Computed values

Within DFT-r2SCAN, potassium cerium protactinium oxide (K4CePa3O12) (Im-3m) is found to have an electric field gradient (EFG) Vzz at potassium nuclei of -0.07 ×10²¹ V/m², an EFG asymmetry (K) of 0.00, a K NQCC (absolute value) of 0.106 MHz, a frequency of the uppermost K NQR line of 0.053 MHz and an electric field gradient (EFG) Vzz at cerium nuclei of 0.00 ×10²¹ V/m².
Y2FeO5 (Pnma) was studied in r²SCAN+U, where its resistivity × MFP, worst axis equals 489 ×10⁻¹⁶ Ω m² and its current spin polarization equals 100 %.
Within DFT-r2SCAN, intermetallic V3Co5 (Cmmm) is found to have an orbital-resolved DOS at EF for V 3d (eV⁻¹ per V atom) of 1.08 and an orbital-resolved DOS at EF for Co 3d (eV⁻¹ per Co atom) of 0.59.
Within DFT-r2SCAN, F5 Nb1 O1 Rb2 (I4mm) is found to have an E_hull of 30 meV per atom, a cohesive energy of 4.91 eV atom⁻¹ and a crystal density of 3.69 g/cc.
C7H11NO7 (P2_1) was studied in r²SCAN+rVV10, where its hydrostatic pressure coefficient of the energy gap equals -85.1 meV/GPa, its computed derivative of the band gap with respect to ln V equals 1.52 eV, its computed volume deformation potential of the minimum direct band gap equals 1.62 eV and its bulk modulus −V(∂P/∂V) equals 17.9 GPa.
calcium palladium germanide (Ca2Pd3Ge) (R-3m) was studied in DFT-r2SCAN, where its real part of the dielectric function at 633 nm equals -9.2 and its imaginary part of the relative permittivity at 633 nm equals 15.
yttrium niobium oxide (Y6NbO12) (R-3) was studied in DFT-r2SCAN, where its C11 equals 266 GPa, its C12 equals 126 GPa, its C13 equals 99.2 GPa, its C33 equals 276 GPa, its C44 equals 79.1 GPa and its C14 equals -3.2 GPa.
Within DFT-r2SCAN, CaPtGa6 (P4/mmm) is found to have a compression modulus of 81 GPa.